Relaxed structures from a DFT study of interstitial H near the interface of pseudomorphic Al0.25Ga0.75As on GaAs(001)

They can include metastable forms and reference structures, such as a clean host or a free molecule. Learned potentials proposed many of the starting structures, and made any amorphous part.

A periodic cell (Al24As192Ga168H, net moment 1 μB), relaxed in HSE06:
385
Lattice="11.3359 11.3359 0 -11.3359 11.3359 0 0 0 34.0223" pbc="T T T"
As 1.41 1.421 0.697
As -1.42 4.256 0.696
As 4.247 4.258 0.697
As -4.258 7.088 0.698
As 1.411 7.088 0.696
As 7.079 7.089 0.697
As -7.091 9.926 0.7
As -1.42 9.925 0.697
As 4.248 9.925 0.696
As 9.915 9.926 0.7
As -4.26 12.759 0.7
As 1.412 12.757 0.698
As 7.08 12.755 0.699
As -1.422 15.596 0.7
As 4.249 15.592 0.701
As 1.406 18.429 0.709
Ga -0.005 2.838 2.117
Ga -2.838 5.671 2.116
Ga 2.829 5.673 2.116
Ga -5.673 8.506 2.116
Ga -0.004 8.506 2.115
Ga 5.664 8.507 2.117
Ga -8.508 11.342 2.119
Ga -2.839 11.341 2.116
Ga 2.83 11.34 2.116
Ga 8.498 11.34 2.119
Ga -5.674 14.176 2.118
Ga -0.005 14.175 2.116
Ga 5.665 14.173 2.119
Ga -2.84 17.01 2.119
Ga 2.83 17.009 2.119
Ga -0.008 19.846 2.125
As -1.419 1.42 3.534
As -4.253 4.254 3.533
As 1.414 4.255 3.533
As -7.087 7.088 3.534
As -1.418 7.087 3.531
As 4.248 7.087 3.533
As -9.923 9.925 3.537
As -4.255 9.923 3.532
As 1.414 9.922 3.531
As 7.081 9.922 3.534
As -7.088 12.756 3.534
As -1.419 12.755 3.532
As 4.249 12.754 3.533
As -4.256 15.592 3.534
As 1.413 15.59 3.534
As -1.422 18.424 3.537
Ga -2.836 2.837 4.95
Ga 2.831 2.837 4.95
Ga -5.669 5.67 4.949
Ga -0.002 5.671 4.95
Ga -8.504 8.505 4.949
Ga -2.836 8.504 4.947
Ga 2.831 8.504 4.948
Ga -5.67 11.339 4.949
Ga -0.002 11.338 4.948
Ga -2.837 14.172 4.948
Ga 2.832 14.172 4.948
Ga -0.003 0.004 4.953
Ga 5.664 5.671 4.951
Ga 8.498 8.505 4.952
Ga 5.665 11.338 4.951
Ga -0.003 17.006 4.951
As 1.416 1.42 6.368
As -1.417 4.252 6.366
As 4.249 4.252 6.367
As -4.25 7.086 6.364
As 1.416 7.086 6.366
As 7.083 7.086 6.368
As -7.085 9.92 6.366
As -1.417 9.919 6.364
As 4.249 9.919 6.366
As 9.917 9.92 6.367
As -4.252 12.754 6.366
As 1.416 12.752 6.364
As 7.084 12.754 6.366
As -1.419 15.587 6.366
As 4.251 15.587 6.364
As 1.416 18.422 6.366
Ga 0 2.836 7.784
Ga -2.834 5.669 7.782
Ga 2.833 5.669 7.784
Ga -5.666 8.502 7.78
Ga 0 8.502 7.782
Ga 5.666 8.502 7.784
Ga -8.502 11.337 7.782
Ga -2.834 11.336 7.781
Ga 2.833 11.336 7.782
Ga 8.501 11.337 7.784
Ga -5.668 14.17 7.783
Ga 0 14.168 7.78
Ga 5.668 14.17 7.782
Ga -2.835 17.004 7.782
Ga 2.834 17.004 7.78
Ga 0 19.838 7.783
As -1.416 1.417 9.199
As -4.249 4.25 9.198
As 1.418 4.25 9.201
As -7.081 7.083 9.195
As -1.415 7.084 9.199
As 4.251 7.084 9.201
As -9.917 9.918 9.198
As -4.249 9.917 9.197
As 1.418 9.918 9.199
As 7.085 9.918 9.199
As -7.083 12.752 9.2
As -1.415 12.75 9.197
As 4.252 12.751 9.198
As -4.25 15.585 9.2
As 1.419 15.583 9.195
As -1.416 18.419 9.198
Ga -2.832 2.833 10.615
Ga -5.666 5.667 10.614
Ga 0.001 5.667 10.617
Ga -8.497 8.499 10.61
Ga -2.832 8.5 10.616
Ga 2.835 8.501 10.617
Ga -11.334 11.335 10.615
Ga -5.665 11.333 10.614
Ga 0.001 11.334 10.616
Ga 5.668 11.334 10.615
Ga -8.5 14.168 10.616
Ga -2.831 14.167 10.614
Ga 2.835 14.168 10.614
Ga -5.667 17.002 10.616
Ga 0.002 16.998 10.61
Ga -2.833 19.836 10.615
As -1.415 4.248 12.033
As -4.248 7.082 12.032
As 1.42 7.082 12.034
As -7.08 9.914 12.029
As -1.413 9.915 12.033
As 4.253 9.916 12.033
As -9.916 12.75 12.032
As -4.246 12.747 12.03
As 1.42 12.75 12.032
As 7.087 12.751 12.03
As -7.082 15.583 12.033
As -1.412 15.582 12.029
As 4.254 15.584 12.028
As -4.248 18.418 12.032
As 1.425 18.412 12.021
As -1.414 21.252 12.03
Ga 0.002 2.83 13.449
Ga -2.831 5.665 13.45
Ga -5.664 8.498 13.449
Ga 5.672 8.499 13.449
Ga -8.497 11.33 13.445
Ga -2.83 11.332 13.45
Ga 2.837 11.333 13.45
Ga 8.504 11.334 13.445
Ga -5.662 14.163 13.445
Ga 0.004 14.166 13.449
Ga 5.67 14.168 13.445
Ga -2.828 16.999 13.445
Ga 2.839 16.999 13.447
Ga 0.01 19.827 13.433
Ga 2.837 5.664 13.45
Ga 0.003 8.498 13.451
As 1.421 4.245 14.866
As -7.08 7.078 14.865
As -1.413 7.08 14.867
As 4.256 7.081 14.866
As -4.245 9.913 14.867
As 1.422 9.914 14.867
As 7.09 9.917 14.864
As -7.076 12.744 14.861
As -1.411 12.747 14.867
As 9.92 12.748 14.864
As 4.255 12.752 14.864
As -4.242 15.578 14.86
As 1.423 15.582 14.865
As 7.086 15.582 14.864
As -1.401 18.414 14.853
As 1.424 21.238 14.852
Ga 0.003 5.661 16.284
Ga -2.828 8.496 16.286
Ga 2.841 8.499 16.285
Ga -5.662 11.329 16.283
Ga 0.005 11.33 16.284
Ga 5.671 11.336 16.28
Ga -8.494 14.159 16.275
Ga -2.827 14.164 16.284
Ga 2.84 14.167 16.284
Ga 8.503 14.166 16.282
Ga -5.658 16.995 16.274
Ga 0.007 16.999 16.281
Ga 5.671 16.998 16.283
Ga -2.812 19.835 16.264
Ga 2.839 19.83 16.282
Ga 0.003 22.649 16.262
As -1.414 4.242 17.698
As -4.246 7.077 17.7
As 1.423 7.077 17.7
As -7.076 9.909 17.698
As -1.409 9.913 17.703
As 4.26 9.918 17.697
As -9.908 12.716 17.668
As -4.243 12.744 17.701
As 1.423 12.747 17.7
As 7.087 12.75 17.701
As -7.073 15.576 17.689
As -1.406 15.58 17.698
As 4.255 15.585 17.704
As -4.217 18.409 17.669
As 1.42 18.417 17.701
As -1.413 21.252 17.698
Ga 0.007 2.785 19.072
Ga -2.829 5.664 19.12
Ga 2.847 5.655 19.106
Ga -5.661 8.494 19.119
Ga 0.008 8.493 19.119
Ga 5.716 8.497 19.071
Ga -8.496 11.323 19.112
Ga -2.827 11.329 19.121
Ga 2.838 11.332 19.12
Ga 8.504 11.333 19.12
Ga -5.661 14.162 19.116
Ga 0.007 14.163 19.119
Ga 5.671 14.167 19.121
Ga -2.823 16.998 19.113
Ga 2.836 17.002 19.121
Ga 0.002 19.835 19.117
As -1.413 1.413 20.535
As 1.427 4.185 20.474
As -4.251 4.252 20.542
As -7.082 7.082 20.541
As -1.412 7.083 20.544
As 4.319 7.073 20.473
As -9.919 9.918 20.538
As -4.244 9.911 20.541
As 1.418 9.915 20.544
As 7.085 9.918 20.535
As -7.076 12.737 20.531
As -1.405 12.743 20.541
As 4.253 12.75 20.542
As -4.24 15.581 20.532
As 1.416 15.587 20.541
As -1.414 18.418 20.539
Al -0.006 5.574 21.862
Ga 2.931 8.511 21.865
Ga -8.493 14.156 21.948
Al -5.655 16.996 21.947
Al 0 -0.001 21.953
Ga -2.831 2.835 21.959
Al -5.669 5.667 21.957
Ga -8.502 8.501 21.958
Ga -2.834 8.499 21.974
Ga 8.502 8.502 21.954
Al -5.664 11.327 21.953
Al 0.004 11.335 21.971
Al 5.668 11.334 21.957
Ga -2.826 14.165 21.955
Ga 2.836 14.171 21.958
Al 0 17.003 21.957
As 1.746 6.751 23.031
As 1.415 1.415 23.37
As -1.415 4.262 23.378
As -4.263 7.087 23.379
As 7.081 7.082 23.371
As -7.085 9.923 23.374
As 4.247 9.923 23.378
As 9.921 9.922 23.371
As -1.464 9.973 23.385
As -4.255 12.75 23.366
As 1.41 12.761 23.378
As 7.083 12.752 23.372
As -7.031 15.537 23.362
As -1.417 15.591 23.374
As 4.252 15.591 23.376
As 1.413 18.42 23.374
H 0.776 7.743 24.063
Ga 0.001 2.836 24.789
Ga 2.918 5.588 24.802
Ga -2.841 5.685 24.798
Ga -5.675 8.51 24.802
Ga 5.668 8.502 24.791
Ga -8.504 11.339 24.796
Ga 2.821 11.347 24.797
Ga 8.502 11.338 24.792
Ga -2.864 11.366 24.808
Ga -5.646 14.145 24.798
Ga -0.008 14.177 24.802
Ga 5.668 14.173 24.796
Ga -2.839 17.005 24.795
Ga 2.831 17.006 24.796
Ga -0.002 19.839 24.794
Ga -0.188 8.702 25.015
As -1.417 1.42 26.212
As -4.255 4.259 26.215
As 1.405 4.267 26.211
As -7.089 7.087 26.218
As 4.241 7.096 26.214
As -9.925 9.924 26.215
As -4.27 9.934 26.227
As 7.079 9.924 26.213
As -7.091 12.757 26.22
As -1.428 12.767 26.227
As 4.25 12.756 26.216
As -4.261 15.596 26.218
As 1.411 15.595 26.218
As -1.419 18.422 26.214
As -1.49 7.097 26.29
As 1.413 10.006 26.297
Al -0.004 0.005 27.63
Ga -2.836 2.839 27.63
Ga 2.822 2.844 27.632
Al -0.009 5.686 27.638
Al 5.659 5.68 27.631
Ga -8.508 8.507 27.635
Ga 2.819 8.511 27.643
Ga 8.498 8.506 27.63
Al -5.685 11.345 27.643
Al 5.664 11.339 27.63
Ga -2.844 14.187 27.642
Ga 2.828 14.176 27.636
Al -0.005 17.01 27.635
Al 5.661 17.008 27.635
Ga -2.894 8.517 27.687
Al -0.018 11.392 27.686
As 1.407 1.422 29.047
As -1.42 4.26 29.047
As 4.244 4.262 29.046
As 7.076 7.091 29.048
As 4.248 9.929 29.05
As 9.916 9.926 29.046
As 7.079 12.756 29.046
As -4.294 7.086 29.085
As 1.405 7.093 29.057
As -7.095 9.926 29.057
As -1.433 9.936 29.063
As -4.263 12.761 29.053
As 1.409 12.79 29.084
As -1.421 15.602 29.057
As 4.247 15.594 29.051
As 1.409 18.425 29.05
Ga -0.008 2.84 30.468
Ga -2.842 5.673 30.472
Ga 2.828 5.675 30.47
Ga -5.696 8.511 30.495
Ga -0.013 8.515 30.474
Ga 5.663 8.51 30.469
Ga -8.513 11.344 30.471
Ga -2.848 11.35 30.482
Ga 2.829 11.345 30.473
Ga 8.497 11.341 30.466
Ga -5.677 14.18 30.47
Ga -0.009 14.199 30.494
Ga 5.664 14.175 30.468
Ga -2.843 17.015 30.471
Ga 2.827 17.011 30.471
Ga -0.006 19.845 30.469
As -1.421 1.42 31.888
As 1.408 4.259 31.888
As -1.423 7.089 31.89
As 4.248 7.09 31.888
As -9.93 9.928 31.891
As -4.265 9.93 31.897
As 1.409 9.93 31.89
As 7.079 9.928 31.888
As -7.091 12.758 31.889
As -1.424 12.763 31.897
As 4.25 12.758 31.891
As -4.261 15.598 31.889
As 1.411 15.609 31.906
As 7.077 15.592 31.891
As -1.421 18.428 31.891
As 4.234 18.423 31.906
Al -0.007 0.006 33.306
Ga -2.84 2.837 33.304
Ga 2.827 2.841 33.304
Al -0.006 5.674 33.304
Al 5.662 5.675 33.305
Ga -2.842 8.508 33.305
Ga 2.828 8.508 33.303
Ga 8.496 8.51 33.305
Al -5.678 11.345 33.31
Al -0.006 11.344 33.306
Al 5.664 11.342 33.306
Ga -2.844 14.18 33.308
Ga 2.83 14.177 33.306
Al -0.008 17.019 33.315
Al 5.662 17.008 33.308
Ga 2.819 19.846 33.313

A periodic cell (Al24As192Ga168H, charge -1), relaxed in HSE06:
385
Lattice="11.3359 11.3359 0 -11.3359 11.3359 0 0 0 34.0223" pbc="T T T"
As 1.416 1.415 0.697
As -1.414 4.255 0.691
As 4.254 4.254 0.692
As -4.254 7.085 0.697
As 1.419 7.088 0.693
As -7.084 9.921 0.695
As -1.415 9.922 0.692
As 4.258 9.927 0.696
As 9.925 9.932 0.687
As -4.253 12.753 0.695
As 1.421 12.764 0.701
As 7.09 12.76 0.689
As -1.415 15.589 0.695
As 4.263 15.594 0.686
As -4.241 18.426 0.701
As 1.415 18.42 0.698
Ga 0 2.838 2.109
Ga -2.831 5.668 2.109
Ga 2.836 5.671 2.109
Ga -5.669 8.503 2.113
Ga 0.002 8.505 2.109
Ga 5.671 8.507 2.113
Ga -8.502 11.336 2.113
Ga -2.832 11.337 2.111
Ga 2.838 11.34 2.113
Ga 8.504 11.342 2.107
Ga -5.668 14.173 2.111
Ga 0.002 14.177 2.116
Ga 5.673 14.173 2.107
Ga -2.828 17.007 2.116
Ga 2.841 17.005 2.108
Ga 0 19.846 2.109
As -1.415 1.419 3.531
As -4.25 4.254 3.531
As 1.418 4.254 3.529
As -7.084 7.086 3.533
As -1.415 7.087 3.529
As 4.254 7.087 3.53
As -9.919 9.921 3.534
As -4.251 9.921 3.531
As 1.418 9.923 3.53
As 7.088 9.925 3.531
As -7.084 12.754 3.531
As -1.415 12.755 3.531
As 4.256 12.757 3.531
As -4.25 15.59 3.531
As 1.421 15.593 3.533
As -1.412 18.426 3.533
Ga 0 0.003 4.947
Ga -2.833 2.836 4.946
Ga 2.834 2.836 4.945
Ga -5.666 5.669 4.947
Ga 0.001 5.67 4.945
Ga 5.669 5.67 4.947
Ga -8.502 8.503 4.948
Ga -2.833 8.503 4.945
Ga 2.835 8.504 4.945
Ga 8.503 8.505 4.947
Ga -5.667 11.338 4.947
Ga 0.001 11.338 4.947
Ga 5.67 11.339 4.947
Ga -2.833 14.172 4.946
Ga 2.836 14.172 4.947
Ga 0.004 17.009 4.949
As 1.418 1.419 6.366
As -1.416 4.253 6.365
As 4.251 4.252 6.365
As -4.25 7.087 6.366
As 1.418 7.087 6.364
As 7.086 7.087 6.365
As -7.084 9.92 6.366
As -1.417 9.92 6.365
As 4.252 9.921 6.364
As 9.92 9.921 6.367
As -4.25 12.755 6.366
As 1.418 12.755 6.365
As 7.086 12.755 6.367
As -1.415 15.589 6.364
As 4.252 15.589 6.367
As 1.418 18.423 6.37
Ga 0 2.836 7.782
Ga -2.834 5.669 7.782
Ga 2.833 5.669 7.781
Ga -5.668 8.503 7.783
Ga 0 8.502 7.782
Ga 5.668 8.503 7.782
Ga -8.502 11.337 7.783
Ga -2.834 11.336 7.782
Ga 2.834 11.337 7.782
Ga 8.502 11.337 7.783
Ga -5.668 14.171 7.782
Ga 0 14.171 7.782
Ga 5.668 14.171 7.783
Ga -2.834 17.005 7.782
Ga 2.835 17.005 7.785
Ga 0 19.84 7.785
As -1.417 1.418 9.201
As -4.251 4.252 9.201
As 1.417 4.252 9.201
As -7.084 7.086 9.202
As -1.417 7.086 9.201
As 4.25 7.086 9.2
As -9.919 9.921 9.202
As -4.251 9.92 9.201
As 1.417 9.919 9.2
As 7.084 9.92 9.201
As -7.085 12.754 9.201
As -1.417 12.754 9.2
As 4.251 12.753 9.201
As -4.251 15.588 9.2
As 1.417 15.587 9.201
As -1.418 18.422 9.201
Ga -0.001 0.001 10.619
Ga -2.835 2.834 10.619
Ga 2.833 2.834 10.619
Ga -5.668 5.668 10.619
Ga -0.001 5.668 10.619
Ga 5.666 5.668 10.617
Ga -8.503 8.502 10.619
Ga -2.835 8.502 10.619
Ga 2.833 8.502 10.618
Ga 8.5 8.502 10.618
Ga -5.669 11.336 10.619
Ga -0.001 11.335 10.617
Ga 5.667 11.336 10.619
Ga -2.835 14.17 10.618
Ga 2.833 14.169 10.618
Ga -0.001 17.004 10.618
As 1.415 1.418 12.037
As -1.418 4.251 12.037
As 4.249 4.251 12.036
As -4.251 7.084 12.037
As 1.416 7.085 12.036
As 7.082 7.085 12.035
As -7.086 9.919 12.037
As -1.418 9.918 12.036
As 4.249 9.918 12.036
As 9.917 9.919 12.035
As -4.252 12.753 12.036
As 1.416 12.751 12.035
As 7.084 12.753 12.036
As -1.419 15.586 12.036
As 4.25 15.586 12.035
As 1.416 18.421 12.035
Ga -0.002 2.833 13.456
Ga -2.836 5.667 13.456
Ga 2.832 5.667 13.456
Ga -5.669 8.501 13.455
Ga -0.002 8.501 13.456
Ga 5.665 8.5 13.455
Ga -8.504 11.336 13.455
Ga -2.836 11.335 13.454
Ga 2.831 11.334 13.455
Ga 8.5 11.335 13.455
Ga -5.67 14.169 13.454
Ga -0.002 14.167 13.453
Ga 5.666 14.169 13.455
Ga -2.838 17.003 13.453
Ga 2.832 17.002 13.453
Ga -0.003 19.837 13.453
As 1.415 4.25 14.873
As -1.419 7.084 14.873
As 4.248 7.084 14.872
As -4.252 9.917 14.871
As 1.415 9.917 14.872
As 7.082 9.918 14.87
As -7.088 12.753 14.871
As -1.419 12.751 14.871
As 4.249 12.751 14.87
As 9.916 12.752 14.872
As -4.254 15.586 14.871
As 1.416 15.584 14.868
As 7.083 15.585 14.872
As -1.421 18.421 14.868
As 4.249 18.419 14.87
As 1.414 21.254 14.87
Ga 2.831 2.833 16.293
Ga -0.003 5.666 16.293
Ga 5.664 5.666 16.291
Ga -2.836 8.5 16.293
Ga 2.83 8.499 16.294
Ga 8.497 8.5 16.29
Ga -5.67 11.335 16.288
Ga -0.003 11.333 16.291
Ga 5.664 11.333 16.29
Ga 11.332 11.333 16.29
Ga -2.837 14.168 16.289
Ga 2.831 14.166 16.29
Ga 8.499 14.168 16.293
Ga -0.004 17.001 16.282
Ga 5.664 17.001 16.29
Ga 2.831 19.836 16.289
As 1.412 1.413 17.705
As -1.42 4.249 17.709
As 4.248 4.25 17.708
As -4.256 7.081 17.705
As 1.413 7.082 17.709
As 7.081 7.083 17.706
As -7.087 9.918 17.703
As -1.419 9.917 17.708
As 4.248 9.917 17.708
As 9.914 9.917 17.706
As 1.414 12.75 17.706
As 7.08 12.749 17.706
As -4.254 12.751 17.703
As -1.418 15.587 17.701
As 4.248 15.583 17.706
As 1.41 18.415 17.698
Ga -0.003 2.83 19.128
Ga -2.839 5.666 19.128
Ga 2.829 5.665 19.132
Ga -5.671 8.501 19.124
Ga -0.004 8.498 19.132
Ga 5.662 8.497 19.129
Ga -8.504 11.334 19.124
Ga -2.838 11.335 19.125
Ga 2.828 11.331 19.129
Ga 8.495 11.332 19.128
Ga -5.67 14.167 19.125
Ga -0.004 14.169 19.123
Ga 5.663 14.164 19.128
Ga -2.836 17.001 19.123
Ga 2.825 17 19.12
Ga -0.005 19.83 19.12
As 1.411 4.245 20.546
As -1.424 7.08 20.546
As 4.248 7.08 20.547
As -4.256 9.918 20.541
As 1.411 9.917 20.547
As 7.077 9.916 20.547
As -7.087 12.75 20.541
As 4.247 12.746 20.547
As 9.913 12.748 20.544
As -1.418 12.753 20.538
As -4.252 15.587 20.538
As 1.412 15.585 20.543
As 7.079 15.582 20.543
As -1.42 18.417 20.543
As 4.241 18.417 20.533
As 1.412 21.246 20.533
Al 5.653 17.001 21.948
Al -0.004 22.658 21.948
Al -0.006 5.663 21.963
Ga -2.83 8.512 21.968
Ga 2.819 8.488 21.972
Ga 8.496 8.497 21.967
Al -5.669 11.336 21.957
Al -0.012 11.333 21.961
Al 5.657 11.326 21.969
Ga -8.493 14.175 21.968
Ga -2.838 14.167 21.96
Ga 2.828 14.165 21.967
Ga 8.499 14.168 21.97
Al -5.672 16.993 21.961
Al -0.005 17 21.96
Ga 2.83 19.835 21.959
As -1.422 4.248 23.384
As 4.245 4.268 23.379
As -4.274 7.084 23.351
As 1.401 7.07 23.376
As 7.075 7.079 23.376
As -7.086 9.919 23.37
As -1.401 9.914 23.379
As 4.242 9.911 23.384
As 9.915 9.92 23.376
As -9.921 12.731 23.351
As -4.256 12.749 23.373
As 1.41 12.744 23.376
As 7.075 12.744 23.377
As -1.419 15.586 23.377
As 4.251 15.584 23.376
As 1.411 18.416 23.374
Ga -0.013 2.784 24.781
Ga -2.885 5.656 24.781
Ga 2.784 5.66 24.843
Ga -5.671 8.501 24.792
Ga -0.009 8.453 24.843
Ga 5.655 8.487 24.81
Ga -8.504 11.334 24.792
Ga -2.829 11.328 24.782
Ga 2.818 11.324 24.81
Ga 8.492 11.331 24.805
Ga -5.677 14.176 24.782
Ga -0.004 14.164 24.798
Ga 5.662 14.161 24.805
Ga -2.841 17.001 24.798
Ga 2.832 17.001 24.796
Ga -0.004 19.837 24.796
As 1.434 4.133 26.187
As -1.536 7.103 26.187
As 4.248 7.072 26.226
As -4.265 9.933 26.208
As 1.403 9.916 26.226
As 7.073 9.916 26.218
As -7.072 12.74 26.208
As -1.421 12.746 26.215
As 4.248 12.742 26.218
As 9.903 12.744 26.222
As -4.259 15.584 26.216
As 1.413 15.586 26.215
As 7.075 15.572 26.222
As -1.419 18.418 26.215
As 4.251 18.418 26.213
As 1.413 21.256 26.213
H 1.297 6.966 26.33
Al 0.32 5.989 27.31
Al -0.001 0.004 27.628
Al -5.665 5.668 27.628
Al 5.664 5.666 27.633
Ga -8.502 8.503 27.629
Ga -2.877 8.51 27.639
Ga 2.797 8.466 27.642
Ga 8.497 8.502 27.633
Al -5.669 11.336 27.627
Al -0.003 11.333 27.633
Al 5.684 11.353 27.644
Ga -8.495 14.128 27.639
Ga -2.839 14.166 27.627
Ga 2.833 14.166 27.633
Al -0.003 17.002 27.63
Ga -2.765 2.904 27.668
As -1.266 4.402 28.901
As 4.241 4.252 29.048
As -7.084 9.921 29.048
As -1.417 9.91 29.048
As 4.26 9.929 29.031
As 9.919 9.924 29.046
As -4.255 12.75 29.049
As 7.114 12.783 29.034
As -1.418 15.587 29.046
As 4.255 15.588 29.046
As 1.414 18.419 29.045
As 1.405 1.41 29.061
As -4.259 7.074 29.061
As 7.08 7.083 29.051
As 1.414 12.749 29.051
As 1.445 7.114 29.163
Ga -0.036 2.904 30.398
Ga -2.765 5.633 30.398
Ga 2.849 5.664 30.511
Ga -5.67 8.497 30.467
Ga -0.005 8.518 30.511
Ga 5.667 8.521 30.459
Ga -8.508 11.335 30.467
Ga -2.831 11.33 30.461
Ga 2.851 11.335 30.459
Ga 8.506 11.355 30.462
Ga -5.675 14.174 30.461
Ga 0 14.169 30.465
Ga 5.686 14.175 30.462
Ga -2.836 17.005 30.465
Ga 2.835 17.003 30.462
Ga -0.002 19.84 30.462
As -1.399 1.444 31.86
As 1.409 4.242 31.89
As -4.225 4.27 31.859
As -1.427 7.078 31.89
As 4.278 7.092 31.902
As -4.255 9.921 31.887
As 1.423 9.947 31.902
As 7.09 9.931 31.883
As -7.084 12.75 31.887
As -1.416 12.751 31.887
As 4.262 12.759 31.883
As -4.254 15.589 31.887
As 1.414 15.591 31.886
As -1.414 18.419 31.886
As 4.25 18.418 31.889
As 1.413 21.255 31.889
Al -0.001 0.018 33.284
Ga -2.829 2.84 33.282
Ga 2.829 2.833 33.297
Al -5.65 5.668 33.284
Al 0.004 5.673 33.295
Ga -2.836 8.498 33.297
Ga 2.839 8.508 33.299
Ga 8.505 8.51 33.295
Al -5.668 11.337 33.299
Al 0.005 11.35 33.311
Al 5.673 11.342 33.298
Ga -2.835 14.17 33.297
Ga 2.841 14.174 33.295
Al -5.655 17.01 33.311
Al 0 17.005 33.301
Ga 2.832 19.836 33.301
